Calculated properties

Calculations on Pr5NiPb3 [P63/mcm] with GGA-PBE yield a mean atomic volume of 30.8 A^3/atom.